According to optB88-vdW, a sheet of BiGaTa2Se8 (P2) (layer number N = 1) (remark: doubtful: it includes the strain energy of another functional's geometry) has a formation energy from the elements of -0.45 eV/atom. At the DFT-r2SCAN level, LuBa2Cu3O6 (P4/mmm) shows a formation energy from the elements of -2.10 eV/atom. At the DFT (LDA) level, Hf2CO (R-3m) (remark: doubtful: it includes the strain energy of another functional's geometry) shows a formation energy from the elements of -2.02 eV/atom. At the PBE+D3(BJ) level, WMoS4 (Pmma) shows a formation energy from the elements of -0.98 eV/atom.